Simulation summary

formula; symmetry; system; theory; remark; principal value of A(⁶⁹Ga) closest to zero [MHz]; gallium-69 hyperfine parameter along the principal axis of second-strongest coupling [MHz]; largest-magnitude principal value of the ⁶⁹Ga hyperfine tensor [MHz]
wurtzite GaN; P63mc; Cd on Ga's site next to Sc on Ga's site, charge 0, spin 1/2, about Cs symmetry, nucleus: Ga with 4 N at 1.94 to 1.95 Å, 4.37 Å from the atom with the most spin, mean of 2 alike; HSE06 hybrid DFT; the isotropic part lacks core polarization; -9.39; -11.6; -11.9